[HSE06 on r2SCAN+rVV10 geometries] free-standing (101) slab of polar orthorhombic (Pca21) ZrO2 with 8 cation layers, polar axis c, in-plane lattice relaxed, with areas as cut, with 1 × (OH⁻ added on the positive face and H⁺ added on the negative face) per 37 Å² cell (remark: not checked against measurements; sensitive to the arrangement of H; the k-mesh can miss a band edge): ionisation energy (polarization's positive face) = 6.92 eV, ionisation energy (polarization's negative face) = 6.95 eV, electron affinity (polarization's positive face) = 1.66 eV, electron affinity (polarization's negative face) = 1.69 eV, computed band gap (counting any surface states) = 5.3 eV